DFT results

β-phase Si3N4 (0001) surface with areal densities of 6.0 NH2/nm² and 6.0 NH/nm², band of the C-H stretch of CH3 bonded to N (mixed with the symmetric C-H stretch of CH3 bonded to N; the lower in wavenumber of 2 such; one mode per cell) at the reacting site before the step N-Hf(NH2)(NMe2)2* + NH3 → N-Hf(NH2)2(NMe2)* + HNMe2 (earlier: Hf(NMe2)4 binds at N-H and loses NMe2 as HNMe2, then NH3 replaces the grafted group's NMe2 with NH2, releasing HNMe2), 1.5 nm² cell by r²SCAN+rVV10 (remark: not checked against measurements) => integrated IR absorption intensity per cell, polarised along the surface normal 34 km/mol